Calculated properties

[PBEsol on r²SCAN geometries] GaN(10-10), with one OH on each top Ga and one H on each top N, recoil ejection of Ga(OH) from the surface, kick along the outward normal to the group Ga(OH) as a whole, which has 3 Ga-N bonds to the surface and whose Ga lies 2.15 Å below the highest atom, 0.99 nm² cell at 0 K (remark: not checked against measurements): unrelaxed removal energy of neutral Ga(OH) (all atoms fixed) = 7.39 eV